First-principles data

crystal	system	theory	remark	surface-normal component of the infrared intensity per cell [km/mol]
(101)-oriented alpha-cristobalite SiO2 with 4.9 Q3 Si-OH surface sites per nm²	band of the bend of OH bonded to Si (the highest in wavenumber of 3 such; one mode per cell) at the reacting site before the step Hf-O-H* + ZrCl4 → Hf-O-ZrCl3* + HCl (earlier: HfCl4 binds at O-H and loses Cl as HCl, then H2O replaces the grafted group's Cl with OH, releasing HCl (three times)), 1.6 nm² surface cell	rev-vdW-DF2	not checked against measurements	32
H-saturated Si(100)-2×1 (two H per dimer, one on each Si)	band of the bend of SiH bonded to three Si (10 modes per cell) at the reacting site before the step Si-H* + MoCl5 → Si-MoCl4* + HCl, 1.2 nm² surface cell	GGA-PBEsol	not checked against measurements	0.6